With PET-OMat-S (machine-learned potential), we obtain for orthorhombic Ga5AlSb6 (C222) an atomic volume of 30.1 A^3/atom.
With GFN1-xTB (tight binding), we obtain for In5P4Sb (Cm) an atomic volume of 27.8 A^3/atom.
With PET-OMAD-S (machine-learned potential), we obtain for hexagonal Mg3ZnO4 (P-6m2) an atomic volume of 11.2 A^3/atom.
Calculations on VGe2 (P6222) with PBEsol yield a calculated electronic band gap of 0.00 eV.